compound	space group	observed	method	result
GeSiAs2	Cm	-	r2SCAN	density 3.81 g/cm³; energy above competing phases 47 meV/atom; cohesive energy 3.61 eV/atom
CaO₁₂Pd₃Ti₄	#197	-	r2SCAN	density 5.85 g/cm³; cohesive energy 5.82 eV/atom
rhombohedral BiFeO₃	-	density = 8.33 g/cm³ (rhombohedral R3c, powder, X-ray density, XRD Rietveld)	r2SCAN+U	density 8.29 g/cm³; energy above competing phases 4 meV/atom
C₆LiSi₆	#156	-	r2SCAN	density 2.94 g/cm³; energy above competing phases 40 meV/atom; cohesive energy 6.04 eV/atom
Cl₅GaHg₂	#13	-	r2SCAN+rVV10	density 4.98 g/cm³; cohesive energy 2.45 eV/atom
Fe3Be2Si3	P4/mmm	-	PBEsol	density 5.77 g/cm³; energy above competing phases 50 meV/atom; states at Fermi level 0.19 per eV per atom
Ca₄Li₃NbSi₄	#215	-	r2SCAN	density 2.24 g/cm³; energy above competing phases 237 meV/atom; cohesive energy 3.45 eV/atom
Mg₂O₈Pt₃	#160	-	r2SCAN	density 7.97 g/cm³; energy above competing phases 57 meV/atom; cohesive energy 4.64 eV/atom
Mn2Sb2O7	P31	-	r2SCAN+U	density 5.86 g/cm³; energy above competing phases 19 meV/atom
CuZnSi	P63/mmc	-	r2SCAN	density 6.09 g/cm³; energy above competing phases 341 meV/atom; cohesive energy 3.08 eV/atom; states at Fermi level 0.30 per eV per atom
Ca3Lu2Si3O12	Ia-3d	-	r2SCAN	density 5.14 g/cm³; energy above competing phases -14 meV/atom; cohesive energy 6.60 eV/atom
Ag	Cmcm	Ag (fcc): cohesive energy = 286 kJ/mol (heat of atomization); Ag (phase not stated): density = 10.5 g/cm³ (293 K, cubic)	r2SCAN	density 10.24 g/cm³; energy above competing phases 23 meV/atom; cohesive energy 2.85 eV/atom; states at Fermi level 0.26 per eV per atom
La₂MgO₄	#138	-	r2SCAN	density 6.31 g/cm³; energy above competing phases 33 meV/atom; cohesive energy 6.44 eV/atom
Ru₂SbZr	#139	-	r2SCAN	density 10.24 g/cm³; energy above competing phases 122 meV/atom; cohesive energy 5.70 eV/atom; states at Fermi level 0.30 per eV per atom
Ge₂O₆Sn	#136	-	r2SCAN	density 6.49 g/cm³; cohesive energy 4.88 eV/atom
CdSe2O5	C2/c	-	r2SCAN+D4	density 4.91 g/cm³; energy above competing phases -4 meV/atom